{"compound": "Al5CrMn2", "space_group": "#139", "method": "DFT-HSE06", "remark": "doubtful", "V/N [Å3/atom]": 15.1}